First-principles data

A-site-ordered BaYMn$_2$O$_6$ (space group No. 12) by PBE+U → magnetic moment 0.70 μB/atom
Sc$_2$CoAl$_3$ (space group No. 194) by DFT (PBE) → magnetic moment 0.00 μB/atom
NbTi3O8 (space group C2/m) by DFT (PBE) → magnetic moment 0.04 μB/atom
L21 Ru$_2$FeSi by r2SCAN meta-GGA → magnetic moment 1.02 μB/atom
KFeTe$_2$ (space group No. 15), +3% biaxial strain in (010), no Poisson relaxation by DFT (PBE) → magnetic moment 0.00 μB/atom
Fe$_4$O$_3$S$_3$ (space group No. 155) by TPSS (remark: not the ground state) → magnetic moment 1.05 μB/atom
MnSiN$_2$ (space group No. 33), ferromagnetic configuration by PBEsol+U → magnetic moment 1.25 μB/atom
HfVTi$_2$O$_8$ (space group No. 25) by PBEsol+U → magnetic moment 0.08 μB/atom
V3NiO4F4 (space group Ama2) by r2SCAN meta-GGA → magnetic moment 0.08 μB/atom
AgCrSSe (space group No. 160), uniaxial strain ε = +1% along [0001] by DFT-LDA → magnetic moment 0.75 μB/atom
La$_2$Co$_2$AlAs (space group No. 99), +1.5% biaxial strain in (001), no Poisson relaxation by DFT (PBEsol) → magnetic moment 0.18 μB/atom
Dy2IrNi (space group Fm-3m) by DFT (PBEsol) → magnetic moment 2.41 μB/atom